DFT results

DFT-PBEsol run on In3Sn [P4/mmm, No. 123], B_i^0, 32-site supercell, μ_In at the In-rich limit (remark: doubtful) finished: E_form = 2.1 eV
DFT-HSE06 run on BaAuIn2Si [I4mm, No. 107], V_Ba^0, 25-atom cell, chemical potentials of the pure elements (remark: doubtful: it includes the strain energy of another functional's geometry) finished: E_form = 3.4 eV
r²SCAN+rVV10 run on Pb5Sn3SeTe7 [Cm], neutral Pb vacancy (site 2 of 5), 48-atom cell, from the pure elements (remark: doubtful: it includes the strain energy of another functional's geometry) finished: E_form = 1.7 eV
DFT-HSE06 run on Pt13Ag3 [P-6m2, No. 187], V_Ag^0 (site 1 of 2), 48-site supercell, μ_Pt at the Pt-rich limit (remark: doubtful: it includes the strain energy of another functional's geometry) finished: E_form = 1.2 eV
SevenNet-0 (machine-learned potential) run on ordered La2AsTe0.5S0.5 [Imma, No. 74], V_La^0 (next to 3 As, 1 S and 2 Te), 32-atom cell, chemical potentials of the pure elements finished: E_form = 2.5 eV
SCAN+rVV10 run on In2Al5P2As5 [Cm, No. 8], V_Al^0 (site 1 of 5), 42-atom cell, chemical potentials of the pure elements (remark: doubtful: it includes the strain energy of another functional's geometry) finished: E_form = 4.6 eV
DFT-r2SCAN run on TaFe2Ni9 [P4/mmm, No. 123], Ta_Fe^0, 48-atom cell, chemical potentials of the pure elements finished: E_form = -0.5 eV
rev-vdW-DF2 run on La2Zn7Ga [P-4m2], neutral Zn vacancy (site 3 of 5), 30-atom cell, from the pure elements (remark: doubtful: it includes the strain energy of another functional's geometry) finished: E_form = 1.0 eV
PET-OMat-S (machine-learned potential) run on Y6Te3Se2 [C2/m, No. 12], V_Se^0, 33-atom cell, chemical potentials of the pure elements finished: E_form = 4.2 eV
DFT (LDA) run on Cd5HgS4Se2 [P3m1], neutral Cd vacancy (site 4 of 5), 36-atom cell, from the pure elements (remark: doubtful: it includes the strain energy of another functional's geometry) finished: E_form = 4.1 eV
DFT-r2SCAN run on ZrBrCl, V_Zr^0 in a sheet, 36-atom cell, chemical potentials of the pure elements finished: E_form = 1.2 eV
DFT-PBEsol run on PtCu6 [R-3], neutral Pt vacancy, 28-atom cell, Cu-rich finished: E_form = 1.4 eV
DFT-PBEsol run on KAuBr6 [P-1], neutral Br vacancy (3-fold site), 32-atom cell, from the pure elements finished: E_form = 1.5 eV
DFT (LDA) run on Ca2Ni4CuGe3 [P-4m2, No. 115], V_Ni^0 (site 1 of 3), 30-atom cell, chemical potentials of the pure elements (remark: doubtful: it includes the strain energy of another functional's geometry) finished: E_form = 1.1 eV
DFT-HSE06 run on AuSnSb [P3m1, No. 156], Sb_i^0, 27-atom cell, chemical potentials of the pure elements (remark: doubtful: it includes the strain energy of another functional's geometry) finished: E_form = 0.4 eV
DFT-r2SCAN run on Ra2MgMoO6 [Fm-3m], neutral O vacancy, 30-atom cell, from the pure elements finished: E_form = 5.5 eV